## cubic Laves phase Au2Na, Cd at the Na position (Cd_Na), sublattice concentration 1/8
optB86b-vdW results
remark: doubtful: it includes the strain energy of another functional's geometry
substitution energy: 0.62 eV

## ordered Ga0.5In0.5N (P3m1), Pb at the In position (Pb_In), sublattice concentration 1/9
LDA results
substitution energy: 2.30 eV

## ordered Ga0.6Al0.4P (Cm), Ge at the P position (Ge_P) (site 4 of 5), sublattice concentration 1/15
PBEsol results
remark: doubtful: it includes the strain energy of another functional's geometry
substitution energy: 2.14 eV

## GeSi7 (Pmm2), Sn substituting for Ge, 1 in 4
PBEsol results
substitution energy: 0.49 eV

## C5HfSi4 (I-4), B at the C position (B_C) (next to 4 Si), sublattice concentration 1/20
PBE results
substitution energy: 1.77 eV

## InN6Sc5 (C2/m), S at the N position (S_N) (next to 1 In and 5 Sc), sublattice concentration 1/12
PBEsol results
substitution energy: 1.18 eV

## ordered Si2.5Ge0.5N4 (Pm), S at the N position (S_N) (site 1 of 8), sublattice concentration 1/16
PBE results
substitution energy: 3.53 eV

## 6R-CaSi2, Sr at the Ca position (Sr_Ca), sublattice concentration 1/8
PBE+D3(BJ) results
remark: doubtful: it includes the strain energy of another functional's geometry
substitution energy: 0.18 eV

## ordered HfS1.5Se0.5 (P3m1), In at the Hf position (In_Hf) (next to 6 S), sublattice concentration 1/8
PBE+D3(BJ) results
substitution energy: 4.38 eV

## YSi2NbO8 (I-4), P substituting for O (site 1 of 2), 1 in 16
PBEsol results
substitution energy: 6.70 eV

## β-N4Si3, C at the N position (C_N) (site 1 of 2), sublattice concentration 1/24
PBE results
remark: doubtful: it includes the strain energy of another functional's geometry
substitution energy: 3.33 eV

## CuLi2P (P6_3/mmc), Cd at the Li position (Cd_Li), sublattice concentration 1/16
r2SCAN results
substitution energy: 2.11 eV

## CdCl2 (P-4m2), Cu at the Cd position (Cu_Cd), sublattice concentration 1/8
PBE+D3(BJ) results
substitution energy: 2.24 eV

## Be4NiSi (F-43m), Ge at the Be position (Ge_Be), sublattice concentration 1/16
PET-OMat-S (machine-learned potential) results
substitution energy: 2.56 eV

## O3SZn4 (P-43m), F at the O position (F_O), sublattice concentration 1/12
PBE results
remark: doubtful
substitution energy: -0.55 eV

## ordered ZnS0.5Se0.5 (P-4m2), P at the Se position (P_Se), 1-in-8 doping, with -0.8% equibiaxial strain parallel to (001)
PBEsol results
substitution energy: 1.89 eV

## Cr3Li2O8Te (R-3m), W at the Cr position (W_Cr), sublattice concentration 1/6
PBEsol results
substitution energy: 1.20 eV

## ordered In0.5Ga0.5Te (R-3m), Cd at the In position (Cd_In), sublattice concentration 1/13
PBEsol results
substitution energy: -0.01 eV

## C, N substituting for C in a sheet, 1 in 54
PBE results
remark: doubtful
substitution energy: 0.51 eV

## CrN3Ti2 (P-3m1), Mo at the Ti position (Mo_Ti), sublattice concentration 1/8
PET-OMat-S (machine-learned potential) results
substitution energy: 2.92 eV

## Mg2O7Zn5 (R3m), Y at the Mg position (Y_Mg) (site 2 of 2), sublattice concentration 1/6
PBEsol results
remark: doubtful: it includes the strain energy of another functional's geometry
substitution energy: -0.53 eV

## LaNi2SnSi (I4mm), In substituting for Si, 1 in 5
PBE results
substitution energy: 0.49 eV

## SiSn (R-3m), Sb substituting for Si, 1 in 14
LDA results
remark: doubtful: it includes the strain energy of another functional's geometry
substitution energy: 0.08 eV

## ordered WS1.5Te0.5 (P3m1), Br at the S position (Br_S) (site 3 of 3), sublattice concentration 1/12
LDA results
remark: doubtful: it includes the strain energy of another functional's geometry
substitution energy: 1.61 eV

## cubic Laves phase Al2Lu (Fd-3m), Sr at the Lu position (Sr_Lu), sublattice concentration 1/8
r2SCAN results
substitution energy: 1.32 eV

## Ge2LaNi2 (I4/mmm), Pt at the Ni position (Pt_Ni), sublattice concentration 1/10
PBE results
remark: doubtful: it includes the strain energy of another functional's geometry
substitution energy: -0.55 eV

## hexagonal B2Ta, Pb at the Ta position (Pb_Ta), sublattice concentration 1/8
WC results
remark: doubtful: it includes the strain energy of another functional's geometry
substitution energy: 8.17 eV

## ordered Sn0.5Ge0.5O2 (Pmn2_1), Sb at the Sn position (Sb_Sn), sublattice concentration 1/4
PBEsol results
remark: doubtful
substitution energy: 1.46 eV

## cubic AlP, Cd at the Al position (Cd_Al), sublattice concentration 1/16
PET-MAD-S 1.6 (machine-learned potential) results
substitution energy: 1.69 eV

## Al2LiNaO4 (C2/m), Ag at the Na position (Ag_Na), sublattice concentration 1/4
PBE+D3(BJ) results
remark: doubtful: it includes the strain energy of another functional's geometry
substitution energy: 3.91 eV

## KLiO6Ta2 (R3), Sr at the K position (Sr_K), sublattice concentration 1/4
PBE results
remark: doubtful: it includes the strain energy of another functional's geometry
substitution energy: -1.88 eV

## r-Al2Ti, Zn at the Al position (Zn_Al) (next to 6 Al and 6 Ti), sublattice concentration 1/16
LDA results
substitution energy: 0.27 eV